Calculated properties

Calculations on Li2MnO2 in P-3m1 (start: HSE06) with spin-polarised G₀W₀@HSE06 (with r²SCAN+U's spin-orbit coupling added) yield a SOC-corrected G₀W₀ bandgap (HSE06 starting point) of 5.50 eV, a splitting between majority- and minority-spin CBMs (HSE06-based G0W0, SOC included) of 0.00 eV and a HSE06+G0W0+SOC energy of the lowest empty d level relative to the conduction band minimum of 1.33 eV. Calculations on Al2VO5 in C2/c (start: HSE06) with spin-polarised G₀W₀@HSE06 (with PBEsol+U's spin-orbit coupling added) yield a SOC-corrected G₀W₀ bandgap (HSE06 starting point) of 3.77 eV, a splitting between majority- and minority-spin CBMs (HSE06-based G0W0, SOC included) of 0.00 eV and a HSE06+G0W0+SOC energy of the lowest empty d level relative to the conduction band minimum of 0.00 eV. With spin-polarised G₀W₀@HSE06 (with PBEsol+U's spin-orbit coupling added), we obtain for Ca1 O2 V1 in I41/amd (start: HSE06) a SOC-corrected G₀W₀ bandgap (HSE06 starting point) of 3.77 eV, a splitting between majority- and minority-spin CBMs (HSE06-based G0W0, SOC included) of 0.00 eV and a HSE06+G0W0+SOC energy of the lowest empty d level relative to the conduction band minimum of 0.28 eV.